crystal  symmetry  functional  result
CuLu2CsS4  Cmcm, orthorhombic  r²SCAN  band centre from the valence band top (filled shells, Cu 3d) -1.86 eV; electrons per atom (filled shells, S 3p) 4.9; band centre from the valence band top (filled shells, S 3p) -3.13 eV
In2CaAs2  P63/mmc, hexagonal  r²SCAN+rVV10  band centre from the valence band top (filled shells, As 4p) -3.12 eV